DFT results

tetragonal Cs2InBr5 (P4/mmm) by HSE06 => calculated smallest direct gap 3.095 eV
tetragonal GeHf4C4Sn (I-4) by revTPSS => calculated smallest direct gap 0.498 eV